Computed values

PBEsol run on BaLiAgGeSe4 (space group No. 82), +3% uniaxial strain along [001] finished: mean transverse strain = -0.755 %
r2SCAN run on TaSi2 (space group I4/mmm) finished: lowest optical phonon at the zone centre (negative if imaginary) = 272.2 cm⁻¹
PBEsol run on MnGaSe2Br (space group P2/m) (remark: not the ground state) finished: volume = 24 Å³/atom
PBEsol run on fct CoPt finished: Drude plasma energy (along c) = 6.609 eV, resistivity times mean free path, ρλ (mean over directions) = 5.833 10⁻¹⁶ Ω m², resistivity times mean free path, ρλ (in the basal plane) = 5.454 10⁻¹⁶ Ω m², resistivity times mean free path, ρλ (along c) = 6.772 10⁻¹⁶ Ω m²
GFN1-xTB (tight binding) run on Al3P2As (space group No. 156), +2.25% biaxial strain in the (10-10) plane, other dimensions held finished: energy relative to the unstrained cell = 10.30 meV/atom, mean in-plane stress, positive in tension = 3.182 GPa
r2SCAN run on tetrairon mononitride (Fe4N) (space group No. 215) (remark: doubtful: it includes the strain energy of another functional's geometry) finished: formation energy = 0.4 eV/atom; vs measured: formation enthalpy = -11.1 kJ/mol (cubic, 298 K)
PET-OMAD-S (machine-learned potential) run on NaNbO2 (space group No. 194) finished: shear modulus (Hill average) = 92.66 GPa, Young's modulus (Hill average) = 230.1 GPa, elastic constant C11 = 332.7 GPa, elastic constant C12 = 113.8 GPa, elastic constant C13 = 66.01 GPa, elastic constant C33 = 219.9 GPa
PBE run on Li4MoCrO8 (space group No. 38), -0.8% uniaxial strain along [010] finished: calculated band gap = 2.7 eV